First-principles data

| Formula | Space group | System | Theory | Theoretical band gap [eV] | observed |
|---|---|---|---|---|---|
| sodium hydroselenide | R-3m, rhombohedral | - | SCAN0 | 4.72 | - |
| rhenium ditelluride | P-6m2, hexagonal | - | vdW-DF-cx | 0.00 | - |
| RhCu2In | I-4m2, tetragonal | - | HSE | 0.00 | - |
| digallium trisulfide | R-3, rhombohedral | - | HSE | 1.33 | Ga2S3 (Cc): band gap = 3.2 eV |
| A15 V3Sn | Pm-3n | +1% biaxial strain in the (001) plane | MS1 | 0.00 | unstrained V3Sn (A15, Pm-3n): band gap = 0 eV (a metal, no gap) |
| BaNaAuF6 | C2, monoclinic | - | r²SCAN | 2.31 | - |
| YMnFeAl2C | Pmmm, orthorhombic | - | DFT-LDA | 0.00 | - |
| 2H-YCuO2 | P63/mmc, hexagonal | at 10 GPa | HSE | 4.15 | YCuO2 (phase not stated) at ambient pressure: optical gap = 3.5 eV |
| CaAuAs | P-6m2 | +4.5% uniaxial strain along [1-100], other dimensions held | optPBE-vdW | 0.00 | - |
| NaLuAs2O6 | R3, rhombohedral | - | HSE | 2.25 | - |
| K2AgYI6 | R3, rhombohedral | - | DD-RSH-CAM | 4.80 | - |
| Mg2PbSnS4 | P2/m | - | PBEsol0 | 1.67 | - |